First-principles data

| formula | space group | case | theory | remark | net moment [μB per atom] | measured |
|---|---|---|---|---|---|---|
| Co4N | Pm-3m | +1% uniaxial strain along [001] | AM05+SOC | - | 1.23 | - |
| rhombohedral ErPtO₂ | R3̄m | cell parameters taken from ErNiO₂ | TM | - | 0.74 | - |
| tetragonal Pd₃NiAu₂ | P4/mmm | - | MS0 | - | 0.28 | - |
| orthorhombic FePt₂Ni | Pmmm | - | HSE06 | - | 1.31 | - |
| CdI2-type VTe₂ | - | +1.5% isotropic strain within the (0001) plane | LDA | - | 0.06 | - |
| monoclinic MnHgBr₂ | C2/m | - | r2SCAN | - | 0.00 | - |
| hexagonal PtNi₄In | P6̄m2 | - | MS-B86bl | - | 0.17 | - |
| hexagonal TiCr₂AlC₂ | P6₃/mmc | +2% uniaxial deformation along [0001] | HSE06 | - | 0.74 | - |
| CrMnSe4 | C2/m | - | HSE06 | - | 0.88 | - |
| tetragonal La₂MnO₄ | I4/mmm | - | r2SCAN-L | - | 0.53 | - |
| tetragonal VAg₈ | I4/mmm | cell parameters taken from VPt₈ | rSCAN | - | 0.38 | - |
| monoclinic C₁₆H₂₈CuN₂O₂ | C2/c | - | mBEEF | - | 0.02 | - |
| tetragonal InCuFe₂Te₄ | I4̄2m | - | r2SCAN | - | 0.00 | - |
| orthorhombic UGe₂ | Cmmm | +4.5% isotropic strain within the (100) plane | LDA | - | 0.57 | unstrained UGe2 (Cmmm): saturation moment per atom = 0.467 μB |
| orthorhombic CrAs₂ | Pnn2 | under an applied pressure of 10 GPa | N12 | - | 0.00 | - |
| rhombohedral MnS₂ | R3̄m | cell parameters taken from TiS₂ | TM | - | 1.00 | - |
| YCu2O4 | I41/a | +1.5% biaxial strain in the (001) plane | PBEsol | - | 0.12 | - |
| tetragonal CsFe₂As₂ | I4/mmm | - | r2SCAN | - | 0.61 | - |
| hexagonal HfCr₂AlC₂ | P6₃/mmc | - | PBEsol | - | 0.35 | - |
| tetragonal Fe₄CoPd₃ | P4/mmm | - | PBEsol | - | 1.77 | - |
| orthorhombic Cd₃MnS₃Se | Amm2 | +2% isotropic strain within the (001) plane | PBEsol | - | 0.62 | - |
| trigonal Ta₃Nb₂CrC₆ | P3m1 | -1.5% uniaxial deformation along [11̄00] | MS-PBEl | - | 0.17 | - |
| orthorhombic MnPt₂Al | Cmmm | +1% isotropic strain within the (010) plane | HSE06 | not the ground state | 1.15 | - |
| tetragonal Cs₂MnF₄ | I4/mmm | - | LDA | - | 0.00 | - |